First-principles data

According to HSE06+D3(BJ), ordered VPtS3Te0.5Se0.5 [P1] (remark: doubtful: it includes the strain energy of another functional's geometry) has a formation enthalpy of -0.73 eV atom⁻¹. At the r2SCAN level, Cu1 Pd2 Sn1 [Fm-3m] shows a formation enthalpy of -0.39 eV atom⁻¹. According to PBEsol, Al1 O4 P1 [Cmcm] has a formation enthalpy of -2.69 eV atom⁻¹. Measurements on Al1 O4 P1 (phase not stated) find a formation enthalpy of -1733.8 kJ/mol (single crystal, 298 K). According to LDA, Nb1 Pd1 [P2/m] (remark: doubtful: it includes the strain energy of another functional's geometry) has a formation enthalpy of -0.33 eV atom⁻¹. According to LDA, Co3 Ge2 S2 [R-3m] (remark: doubtful: it includes the strain energy of another functional's geometry) has a formation enthalpy of -0.45 eV atom⁻¹. At the SevenNet-0 (machine-learned potential) level, Co1 Mn7 [Fm-3m] (remark: not the ground state) shows a formation enthalpy of 0.00 eV atom⁻¹. At the rev-vdW-DF2 level, Ag1 Au3 In2 Sn3 [P3m1] (remark: doubtful: it includes the strain energy of another functional's geometry) shows a formation enthalpy of -0.11 eV atom⁻¹. At the r²SCAN+rVV10 level, Nb1 Sn2 Te6 [C2/m] (remark: doubtful: it includes the strain energy of another functional's geometry) shows a formation enthalpy of -0.24 eV atom⁻¹.